At the DFT-r2SCAN level, Rb5(HF2)F4·2H2O in Pccn, No. 56 shows a mean Rb Bader volume of 25.7 Å3, a mean O Bader volume of 19.4 Å3, a mean H Bader volume of 1.4 Å3 and a mean F Bader volume of 17.8 Å3.
According to r2SCAN+rVV10, Tl2LaAcS4 in P2/m, No. 10 has a mean Tl Bader volume of 32.0 Å3, a mean La Bader volume of 21.6 Å3, a mean Ac Bader volume of 24.7 Å3 and a mean S Bader volume of 32.1 Å3.
At the r2SCAN+rVV10 level, Cs2NaScBi2 in Ibam, No. 72 shows a mean Cs Bader volume of 44.0 Å3, a mean Na Bader volume of 11.2 Å3, a mean Sc Bader volume of 14.8 Å3 and a mean Bi Bader volume of 63.7 Å3.
According to DFT-r2SCAN, V2Mo8Al in C2/m, No. 12 has a mean V Bader volume of 10.8 Å3, a mean Mo Bader volume of 16.8 Å3 and a mean Al Bader volume of 9.7 Å3.
According to DFT-r2SCAN, Y2SnS in R3m, No. 160 has a mean Y Bader volume of 17.4 Å3, a mean Sn Bader volume of 38.3 Å3 and a mean S Bader volume of 26.4 Å3.
According to r2SCAN+U, Ca4Mg3FeSi8O24 in P1, No. 1 has a mean Ca Bader volume of 11.6 Å3, a mean Mg Bader volume of 4.6 Å3, a mean Fe Bader volume of 9.2 Å3, a mean Si Bader volume of 2.8 Å3 and a mean O Bader volume of 14.6 Å3.
At the DFT-r2SCAN level, TiIr in Cmcm shows a mean Ti Bader volume of 9.0 Å3 and a mean Ir Bader volume of 20.8 Å3.
According to DFT-r2SCAN, Cu5Sc5O13 in P1, No. 1 has a mean Cu Bader volume of 11.9 Å3, a mean Sc Bader volume of 8.5 Å3 and a mean O Bader volume of 12.6 Å3.
According to r2SCAN+U, Ac2TiVO6 in P21/c, No. 14 has a mean Ac Bader volume of 20.1 Å3, a mean Ti Bader volume of 6.7 Å3, a mean V Bader volume of 8.8 Å3 and a mean O Bader volume of 12.2 Å3.
According to r2SCAN+U, AgFeF4 in Cmcm has a mean Ag Bader volume of 20.3 Å3, a mean Fe Bader volume of 7.1 Å3 and a mean F Bader volume of 13.7 Å3.
At the r2SCAN+rVV10 level, MnSn5Se6 in C2/m shows a mean Mn Bader volume of 13.5 Å3, a mean Sn Bader volume of 23.5 Å3 and a mean Se Bader volume of 29.8 Å3.
According to DFT-r2SCAN, Sr2Zn5Sn in Cmcm, No. 63 has a mean Sr Bader volume of 19.4 Å3, a mean Zn Bader volume of 20.7 Å3 and a mean Sn Bader volume of 37.4 Å3.